We ran PBEsol (partly with r²SCAN force constants) + T-matrix and Boltzmann transport on lithium substituting for silicon (Li_Si) in β-trisilicon tetranitride in P63/m (charge -3, defect conc. 1E20 cm-3, w/o free-carrier scattering) (remark: the same calculation in r2SCAN missed its lab check on dopants that give free carriers; the defect's scattering is probably a little low; this method makes the pure crystal's conductivity far too high) and found that its mean inverse phonon lifetime at 2 THz from defect-induced force-constant changes alone is 1.5 ns⁻¹, its mean inverse phonon lifetime at 3 THz from defect-induced force-constant changes alone is 18 ns⁻¹, its mean inverse phonon lifetime at 4 THz from defect-induced force-constant changes alone is 34 ns⁻¹, its mean inverse phonon lifetime at 6 THz from defect-induced force-constant changes alone is 250 ns⁻¹, its mean inverse phonon lifetime at 8 THz from defect-induced force-constant changes alone is 220 ns⁻¹ and its mean inverse phonon lifetime at 12 THz from defect-induced force-constant changes alone is 170 ns⁻¹.
We ran optB88-vdW//r²SCAN+rVV10 on the reaction O-H* + Ta(NtBu)(NMe2)3 → O-Ta(NtBu)(NMe2)2* + HNMe2 (Ta(NtBu)(NMe2)3 = (tert-butylimido)tris(dimethylamido)tantalum) on methylated amorphous SiO2 as a model for SiOCH, with 2.8 Si–CH3 nm⁻² and 1.4 OH nm⁻² (1.45 nm² supercell) (remark: not checked against measurements; one patch of a glass that a learned potential made; the slab may have a lower form) and found that its adsorbed-product state energy with respect to the isolated reactants is -2.37 eV, its energy of the separated products relative to the separated reactants is -1.66 eV and its desorption energy of the gaseous by-product is 0.71 eV.
When atomic Cl adsorbed on Al-terminated θ-CuAl2(001) precovered with 10.9 N per nm² (surface cell area 1.46 nm²) is calculated with optB88-vdW//rev-vdW-DF2 (remark: the same calculation in rev-vdW-DF2 missed its lab check on clean surfaces; the surface itself rearranges; may include a further rebuilding of the surface), the adsorption energy E_ads (negative = bound) is -3.96 eV and the E_ads − E_ads(clean surface), positive if weaker is -0.02 eV.
We ran r2SCAN on titanium substituting for hafnium (Ti_Hf) in monoclinic hafnium(IV) oxide (remark: the spin is unsure) and found that its N_unpaired (q = 0) is 0.0, its N_unpaired (q = -1) is 1, its N_unpaired (q = -2) is 2, its on-site magnetic moment of Ti in the -1 charge state, integrated over the PAW sphere is 0.88 μB and its on-site magnetic moment of Ti in the -2 charge state, integrated over the PAW sphere is 1.48 μB.
We ran CCSD(T)//ωB97X-D3(BJ) on the appearance of O⁺ from gaseous HfOBr under electron impact (co-products: HfBr + 2 e⁻) (remark: not checked against measurements) and found that its thermochemical onset at 0 K is 21.01 eV.
We ran ωB97M-V/SMD//B3LYP-D4 on the second transition state in the aqueous cleavage of the Si-N bond of Si(NH2)F2-N(SiH3)2 (a cluster model of silicon nitride) by H3PO4 (3 further explicit waters, etchant at 1 mol/L, associative path; at this point: 2 H transfers) and found that its Si(central)–N(leaving) Wiberg index is 0.74, its IAO partial charge of the central Si is 1.88 e and its intrinsic atomic orbital (IAO) charge of the departing nitrogen is -1.33 e.
We ran CCSD(T)//PBE0-D3(BJ) on the gas-phase reaction Zn(OEt)2 → Zn(OH)(OEt) + C2H4 (remark: not checked against measurements) and found that its ΔH‡ (298 K), one step is 253.6 kJ/mol.
When In on Mg's site in rutile MgF2 in P42/mnm is calculated with r²SCAN with HSE06 band edges (remark: this method missed its lab check on levels), the zero-phonon transition energy for hole capture by the q = 0 defect is 6.68 eV, the dFC (hole capture, initial charge state 0) is 1.94 eV, the average vibrational quantum for hole capture by a center of charge 0 is 57 meV, the S (Huang–Rhys, lower bound) for h⁺ capture at q = 0 is 33.8, the classical nonradiative hole-trapping barrier (defect charge 0 before capture) is 2.89 eV and the PL FWHM (300 K, hole capture, initial charge 0) is 0.88 eV.